First-principles data

near-interface O vacancy in HfO2/SiO2/strained Si0.75Ge0.25(001) (in-plane lattice constant of Si), 0.1 Å into the amorphous SiO2 from interface 1, the upper (001) face of Si0.75Ge0.25 against SiO2, at a site bonded to 2 Si | TASK (remark: one site in one model; shallow levels aren't counted) | charge state with the lowest formation energy at every Fermi level in the Si0.75Ge0.25 gap: 0.00 e